r2SCAN+rVV10 predicts that a Cl atom (bonded to 3 Rh of the surface) of the adsorbed product of the step TaCl5 → TaCl4* + Cl* on bare (111)-oriented rhodium surface (adsorbate coverage of 1.01 per nm²) (remark: the product may have lower forms) has a shortest bond length Cl-Rh (to the surface) of 2.43 Å, a longest bond length Cl-Rh (to the surface) of 2.44 Å and a height above the adsorbate-free surface's top heavy atom of 1.9 Å.